First-principles data

According to DFT-r2SCAN, TaGd3O7 (Cmcm, orthorhombic) has a Curie Weiss temperature of -14 K.
According to r2SCAN+U, HgV2P4O14 (P-1, triclinic) has a Curie Weiss temperature of 3.5 K.